Calculated properties

r2SCAN run on Sc2Al3 [Fdd2, No. 43] finished: Vzz(Sc) = -0.65 ×10²¹ V/m², η of the EFG at Sc = 0.57, Sc quadrupolar coupling constant CQ (absolute value) = 3.46 MHz, maximum scandium nuclear quadrupole resonance (NQR) frequency = 0.716 MHz